Calculations on a (11-20)-oriented rhombohedral Na2O6TeTi surface [R-3] (slab thickness = 8.1 Å) with DFT (PBEsol) yield a surface energy γ of 1.1 J/m^2. Calculations on a (1 1 0)-oriented cubic SnTe2 surface [Pa-3] (slab thickness = 10.6 Å) with DFT (r2SCAN) (remark: doubtful: it includes the strain energy of another functional's geometry) yield a surface energy γ of 0.2 J/m^2.